First-principles data

* rhombohedral PtNi2Si4 (space group R-3m), under 3 GPa: HSE06 density of states N(E) averaged over approximately E_F ± 0.2 eV 0.208 states/eV per atom
* PtIn2 (space group Fm-3m), +1.5% shear strain between [110] and [001]: HSE06 density of states N(E) averaged over approximately E_F ± 0.2 eV 0.331 states/eV per atom, Fermi-surface average of v_F 13.18 10⁵ m/s, E_strain 0.631 meV/atom, shear stress τ 0.706 GPa
* rhombohedral ordered Mg0.2Cd0.8Se (space group R3m), biaxially strained by +2.4% in the (0001) plane, cell otherwise fixed: PET-OMAD-S (machine-learned potential) lowest optical-branch frequency at the BZ center (negative for an imaginary mode) 25.51 cm⁻¹
* rhombohedral KCa2InBr6 (space group R3): HSE06 E_f -1.90 eV per atom